Computed values

Experimentally, AgI (wurtzite, P63mc) has a band gap of 2.8 eV (300 K). AgI (Cmme) was studied in GW (G0W0@HSE06), where its theoretical band gap equals 3.5 eV.